Calculated properties

According to rev-vdW-DF2, HfBr* + H* → Hf* + HBr* on Si-terminated HfSi(210) (axes b < c < a) (remark: this method missed its lab check; no saddle, and the path may rise further) has an energy of the proposed path's top above the separately adsorbed reactants of 2.65 eV. According to rev-vdW-DF2, O* + HF* → F* + OH* on Ir(100) (remark: this method missed its lab check; no saddle was found on the path; the top lies below the separated reactants or products) has an energy of the proposed path's top above the separately adsorbed reactants of -0.08 eV.